HSE06 predicts that NiAg3In2 [P2/m] has a mean atomic volume of 17.8 Å^3/atom.

PBEsol predicts that La4SnGe3 [Cm] has a density of states within about 0.4 eV of the Fermi energy of 0.795 states/eV per atom, a Hill shear modulus of 37.76 GPa, a VRH-averaged elastic modulus E of 95.38 GPa, a maximum phonon frequency at Γ (simulation cell) of 172.9 cm^-1, an enthalpy of mixing ΔH_mix from the Cmcm end members LaSn and LaGe of 22.29 meV atom⁻¹ and a ν (Hill average) of 0.263.

mBEEF predicts that HfPt3B [Pm-3m] has a mean atomic volume of 14.8 Å^3/atom.

PBEsol gives VMnGa [I4mm] (+0.75% uniaxial deformation along [001]) a mean atomic volume of 12.4 Å^3/atom.

optB88-vdW predicts that V2Tl [I4/mmm] has a mean atomic volume of 16.6 Å^3/atom.

SCAN0 predicts that Mg4ZnS3Se2 [R3m] has a theoretical direct gap Eg,dir of 4.274 eV.

TM gives RbSnSb [P3m1] an enthalpy of formation of -0.35 eV/atom.

LDA predicts that Rb3Sc3TeSe5 [Cm] has a hole conductivity effective mass (directional harmonic mean) of 0.356 m_e.

HSE06 predicts that Sc6Li2CdGa3 [Immm] has an enthalpy of formation of -0.43 eV/atom.

r²SCAN predicts that Ag2CdGeS2Se2 [Fmm2] (in the Ag2CdSnS2Se2 lattice) has a theoretical direct gap Eg,dir of 0.422 eV.

HSE06 gives CsK4CuO2S [P4/mmm] (on the lattice of RbK4CuO2S) (remark: without LO-TO splitting) a highest Γ-point phonon frequency of 667 cm^-1.

DD-r²SCANH gives Ba2YK5S6 [C2/m] a theoretical direct gap Eg,dir of 3.202 eV.

PBEsol gives PbSi2 [P2/m] (in the SnSi2 lattice) a theoretical band gap Eg of 0.00 eV.

PET-MAD-S 1.6+D3(BJ) (machine-learned potential) gives BaYS2F [P4/mmm] a lowest zone-centre optic mode frequency (negative when imaginary) of 42.97 cm^-1.

rVV10 predicts that BClBrI [P21/m] has a lowest zone-centre optic mode frequency (negative when imaginary) of 24.11 cm^-1.

GW (G0W0@HSE06) predicts that Ga3AlP2As2 [Pmm2] has a theoretical band gap Eg of 2.07 eV.